Si: silicon with 2 P added and 1 Si removed, structure a78e8b by PBEsol → relative energy (starting structure = 0) -0.47 eV